Computed values

Lu2CO (P4/mmm); G0W0 from r²SCAN; lifetime of electrons at 2 eV by G0W0 8.2 fs; inelastic mean free path of electrons at 2 eV by G0W0 6.5 nm; inelastic mean free path of electrons at 5 eV by G0W0 1.5 nm; lifetime of holes at 2 eV by G0W0 6.4 fs; inelastic mean free path of holes at 2 eV by G0W0 3.0 nm